{"compound": "low-cristobalite SiO2(101) carrying 4.9 single (Q³) SiOH groups per 100 Å²", "system": "reaction O-InMe2* + MeNH2 → O-InMe(NHMe)* + CH4 (co-reactant's ligand exchange; following O-H* + InMe3 → O-InMe2* + CH4; the grafted In is bonded to one O and one OH of the surface), in-plane supercell area of 1.63 nm²", "method": "transition-state theory on RPBE//r2SCAN+rVV10", "remark": "r2SCAN+rVV10 missed its lab check on barriers", "log10 of the rate constant (s⁻¹) for reaction from the adsorbed state at 100 °C": -3.0, "log10 of the rate constant (s⁻¹) for reaction from the adsorbed state at 200 °C": 0.3, "log10 of the rate constant (s⁻¹) for reaction from the adsorbed state at 300 °C": 2.4, "log10 of the rate constant (s⁻¹) for reaction from the adsorbed state at 400 °C": 3.9}
{"compound": "(0001) face of beta-Si3N4 carrying 6.0 OH and 6.0 NH groups per square nanometer", "system": "etch step (*N)2(*NH)Si(OH) + HF(g) + NH3(g) → (*N)2(*NH)SiF + H2O(g) + NH3(g) (HF replacing OH, with NH3 as the proton's relay), simulation cell of 1.50 nm²", "method": "transition-state theory on HSE06-D3(BJ)//r2SCAN+rVV10 with a CCSD(T) cluster correction", "remark": "r2SCAN+rVV10 missed its lab check on barriers; a higher saddle may lie on the way; a lower path may exist; a proton is already shared or passed in the adsorbed state; the saddle covers only a later part of the step; the surface is metastable, as it has a lower form", "log10 of the rate constant in s⁻¹ for reaction from the adsorbed state at 25 °C": -12.4, "log10 of the rate constant in s⁻¹ for reaction from the adsorbed state at 250 °C": -1.6, "log10 of the rate constant in s⁻¹ for reaction from the adsorbed state at 600 °C": 4.2}